GGA-PBE predicts that SnSi₉ (R3m, rhombohedral) has a lowest optical phonon at the zone centre (negative if imaginary) of 53.83 cm⁻¹.
Tersoff (force field) gives wurtzite SiGe (ε_biax = +1% in the (0001) plane) a lowest optical phonon at the zone centre (negative if imaginary) of 123.6 cm⁻¹.
GGA-PBEsol gives LuRbAsI (R3m, rhombohedral) (P = 4 GPa) a lowest optical phonon at the zone centre (negative if imaginary) of 75.02 cm⁻¹, a mean electronic relative permittivity of 6.947 and a long-wavelength refractive index (mean over directions) of 2.636.
rigid-ion Morse (force field) predicts that Zr6TiGeO16 (C2) has a lowest optical phonon at the zone centre (negative if imaginary) of 71.72 cm⁻¹.
GGA-PBEsol predicts that zircon-type YPO₄ has a lowest optical phonon at the zone centre (negative if imaginary) of 111.4 cm⁻¹.
GFN1-xTB (tight binding) gives wurtzite GaN ((112̄0) plane strained biaxially by +3%, remaining dimensions unchanged) a lowest optical phonon at the zone centre (negative if imaginary) of 98.47 cm⁻¹.
r²SCAN gives a sheet of Pb₂SSe a lowest optical phonon at the zone centre (negative if imaginary) of 32.80 cm⁻¹.
GGA-PBEsol gives hexagonal GaInO₃ (P = 3 GPa) a lowest optical phonon at the zone centre (negative if imaginary) of 83.92 cm⁻¹.
PBE+D3(BJ) predicts that ZnMg₃O₄ (Pm3̄m, cubic) has a lowest optical phonon at the zone centre (negative if imaginary) of 169.3 cm⁻¹.
GGA-PBEsol predicts that Al₂InSc₂N₅ (R3̄m, rhombohedral) (+2% uniaxial deformation along [0001], cell otherwise fixed) has a lowest optical phonon at the zone centre (negative if imaginary) of 103.7 cm⁻¹.
MACE-MPA-0+D3(BJ) (machine-learned potential) predicts that ZnCd₂MgO₄ (P3m1, trigonal) has a lowest optical phonon at the zone centre (negative if imaginary) of 33.05 cm⁻¹.
PET-OMat-S (machine-learned potential) gives TaAlBa₂O₆ (P4/mmm, tetragonal) a lowest optical phonon at the zone centre (negative if imaginary) of 97.84 cm⁻¹.
MACE-MPA-0 (machine-learned potential) gives Al₄HfBa (F4̄3m, cubic) a lowest optical phonon at the zone centre (negative if imaginary) of 81.24 cm⁻¹.
EAM (force field) gives Al₆TaTi (Cmmm, orthorhombic) a lowest optical phonon at the zone centre (negative if imaginary) of -52.76 cm⁻¹.
PBE+D3(BJ) gives SnCuO₂ (I4mm, tetragonal) a lowest optical phonon at the zone centre (negative if imaginary) of 158.6 cm⁻¹.
GFN1-xTB (tight binding) predicts that PbGe₇ (Pmm2, orthorhombic) has a lowest optical phonon at the zone centre (negative if imaginary) of 32.21 cm⁻¹.
GGA-PBEsol predicts that a sheet of WSSe (+1% biaxial strain in its plane) has a lowest optical phonon at the zone centre (negative if imaginary) of 201.3 cm⁻¹.
GFN1-xTB (tight binding) gives cooperite (PtS) (ε_biax = -1.5% in the (100) plane) a lowest optical phonon at the zone centre (negative if imaginary) of 76.32 cm⁻¹.
GGA-PBEsol gives GaSb-I (ε_biax = +0.75% in the (110) plane) a lowest optical phonon at the zone centre (negative if imaginary) of 222.2 cm⁻¹.
PET-OMat-S+D3(BJ) (machine-learned potential) gives Sb₄S₄BrI₃ (Pm, monoclinic) a lowest optical phonon at the zone centre (negative if imaginary) of 30.82 cm⁻¹.
r²SCAN gives CuRb₅Se₃ (P6̄2m, hexagonal) (ε_biax = +1% in the (112̄0) plane) a lowest optical phonon at the zone centre (negative if imaginary) of 17.89 cm⁻¹.
MACE-MPA-0+D3(BJ) (machine-learned potential) gives TiHfPbMgO₆ (F4̄3m, cubic) a lowest optical phonon at the zone centre (negative if imaginary) of -269.6 cm⁻¹.
PET-MAD-S 1.6 (machine-learned potential) predicts that a sheet of Si₃H (isotropic in-plane strain of -1%) has a lowest optical phonon at the zone centre (negative if imaginary) of 70.43 cm⁻¹.
LDA gives SnS (P6₃mc, hexagonal) (fixed PbS cell) a lowest optical phonon at the zone centre (negative if imaginary) of 41.46 cm⁻¹.
EAM (force field) predicts that Cu₂AgPt (P2/m, monoclinic) has a lowest optical phonon at the zone centre (negative if imaginary) of 64.72 cm⁻¹.
r²SCAN predicts that In₃RbSe₂ (P6/mmm, hexagonal) has a lowest optical phonon at the zone centre (negative if imaginary) of -62.31 cm⁻¹.
EAM (force field) gives Fe2Co5Ni3 (P3m1) a lowest optical phonon at the zone centre (negative if imaginary) of 38.66 cm⁻¹.
GGA-PBE gives GaInHgTe₄ (I4̄, tetragonal) ((001) plane strained biaxially by +2.25%, remaining dimensions unchanged) a lowest optical phonon at the zone centre (negative if imaginary) of 37.58 cm⁻¹.
GGA-PBEsol gives GaInPSb (Pmm2, orthorhombic) a lowest optical phonon at the zone centre (negative if imaginary) of 50.70 cm⁻¹.
GGA-PBE gives WTi (Pm3̄m, cubic) (+2.4% axial strain in the [111] direction) a lowest optical phonon at the zone centre (negative if imaginary) of 231.4 cm⁻¹.
GFN1-xTB (tight binding) gives Ge₃Si₅ (Cm, monoclinic) (-0.75% axial strain in the [100] direction) a lowest optical phonon at the zone centre (negative if imaginary) of 67.87 cm⁻¹.
r²SCAN predicts that MgBi (P-6m2) (-2% biaxial strain in the (0001) plane) (remark: doubtful: it relaxed to a cell whose proportions differ from the given one's by over 8%) has a lowest optical phonon at the zone centre (negative if imaginary) of 126.7 cm⁻¹.